According to r²SCAN, Fe on Be's site in wurtzite BeO in P63mc has a number of unpaired spins in charge state +2 of 4, a number of unpaired spins in charge state +1 of 5, a number of unpaired spins in charge state 0 of 4, a number of unpaired spins in charge state -1 of 3, a number of unpaired spins in charge state -2 of 2 and a number of unpaired spins in charge state -3 of 1.

According to HSE06-D3(BJ), the band of the Si-O stretch of OH bonded to Hf and Si (one mode per cell) at the reacting site after the step O-HfBr3* + H2S → O-HfBr2(SH)* + HBr (earlier: HfBr4 binds at O-H and loses Br as HBr) on low-cristobalite SiO2(101) (single-silanol coverage: 4.9 nm⁻²) (computational cell 1.6 nm² in area) (remark: not checked against measurements; the product may have lower forms) has an integrated IR absorption intensity per cell, polarised along the surface normal of 64 km/mol.

According to collision-limit rate theory on ωB97M-V//ωB97X-D3(BJ), the exchange reaction ScBr3(g) + SiH(CH3)3(g) → ScHBr2(g) + SiBr(CH3)3(g) (remark: not checked against measurements; no saddle was found, and the real rate may be far lower) has a log10 of an upper limit on the reaction probability per collision at 100 °C in the high-pressure limit of -13.6, a log10 of an upper limit on the reaction probability per collision at 200 °C in the high-pressure limit of -10.5, a log10 of an upper limit on the reaction probability per collision at 300 °C in the high-pressure limit of -8.5 and a log10 of an upper limit on the reaction probability per collision at 400 °C in the high-pressure limit of -7.0.

At the HSE06 level, an O vacancy near the interface of amorphous La2O3 on amorphous SiO2 (1.6 Å into the amorphous SiO2 from interface 1, at a site bonded to 2 Si) (remark: one site in one model) shows an integrated spin density in charge state 0 of 0.00 μ_B and a d_min(Si–Si) across the vacancy, q = 0 of 2.44 angstrom.